DFT results

formula, symmetry, system, theory, remark, result, experiment
monoclinic Rb2PbGeO4, #5, -, DFT (r2SCAN), -, average volume per atom 21 Å3/atom, -
orthorhombic H2O, #36, -, SevenNet-l3i5+D3(BJ) (machine-learned potential), -, ΔE (vs. I41/amd phase) -30.39 meV per atom, -
IrCoGe, P63/mmc, -, DFT (r2SCAN), -, DOS within ~0.2 eV of EF 0.635 states/eV per atom, -
tetragonal LiBiPb2O6, #123, -, DFT (PBE), -, average volume per atom 15 Å3/atom, -
trigonal CaZn2P2, #164, -, DFT (PBEsol), without LO-TO splitting, top zone-centre optical mode 298 cm⁻¹, -
orthorhombic La2FeNiGa4, #38, -, DFT (PBE), -, unit-cell parameter a 4.278 Å; unit cell dimension b 4.280 Å; lattice parameter c 17.76 Å; density ρ 6.854 g/cm^3; mean nearest-neighbour distance 2.659 Å; shortest Ga–neighbor distance in the first coordination shell 2.434 Å, -
24R-ZnS, #160, -1.5% biaxial strain parallel to (11-20), DFT (PBE), -, mh* (harmonic average over directions) 0.404 m_e; strain energy per atom 3.930 meV per atom; mean in-plane normal stress in the tension-positive convention -1.918 GPa, unstrained ZnS (phase not stated): hole mass = 0.58 m_e
L12 Fe3Ga, -, -, DFT (r2SCAN), -, DOS within ~0.2 eV of EF 0.389 states/eV per atom; average vF 3.622 10⁵ m/s; spin polarisation of the electronic states near the Fermi level -41.77 %; largest atomic spin magnetic moment 2.597 μB, "Fe3Ga (Fm-3m): ordered moment = 1.5 μB (for Fe, 298 K, site A)"
hexagonal Ni6BSi2, #189, -, PBE+SOC, -, DOS within ~0.2 eV of EF 0.442 states/eV per atom, -
Sn2HfZrO6, P4/mmm, -, DFT (PBE), doubtful, mh* (harmonic average over directions) 0.407 m_e, -
trigonal ordered GaSb0.5As0.5, #156, +3% biaxial strain parallel to (0001), DFT (PBE), -, strain energy per atom 16.01 meV per atom; mean in-plane normal stress in the tension-positive convention 3.083 GPa, -
monoclinic ordered AsSbSe0.5Te2.5, #6, -1% biaxial strain parallel to (001), HSE06@PBE, "doubtful: the k-points may have missed a band edge, or a crossing of bands", calculated VBM–CBM gap 0.4 eV, -